First-principles data

| formula | symmetry | case | method | remark | result |
|---|---|---|---|---|---|
| SrNiAuCd | R3m, #160 | - | DFT-HSE06 | without LO-TO splitting | top optical phonon 180 cm⁻¹ |
| Nb2SnSe6 | P-3m1 | - | DFT-PBEsol | - | calculated band gap 0.0 eV |
| ZrV2CN2 | Imm2, #44 | lattice fixed to that of ZrNb2CN2 | DFT-r2SCAN | - | density of states within about 0.2 eV of the Fermi level 0.716 states/eV per atom; Drude plasma energy (mean over directions) 4.131 eV; resistivity times mean free path, ρλ (mean over directions) 9.840 10⁻¹⁶ Ω m² |
| CaYPd4Al2 | P-6m2, #187 | - | DFT-PBEsol | - | resistivity at 300 K 14 μΩ cm |
| CaIrSn | P4/nmm, #129 | (001)-plane biaxial strain: -1.5% | DFT-HSE06 | - | lowest optical phonon at the zone centre (negative if imaginary) 94.29 cm⁻¹ |
| ScHfC2 | P63/mmc, #194 | - | DFT-r2SCAN | - | resistivity at 300 K 26 μΩ cm |
| Hf2Mo | Cmcm, #63 | +1% [010] uniaxial strain | PBEsol+DMFT | - | largest lasting moment of a d shell in the paramagnet 0.168 μB; largest instantaneous moment of a d shell 1.724 μB; mass enhancement of the quasiparticles 1.068 |
| KMg4Sb3 | R-3m | +1% biaxial strain in the (0001) plane | DFT-PBEsol | - | energy relative to the unstrained cell 1.514 meV/atom; mean in-plane stress, positive in tension 0.797 GPa |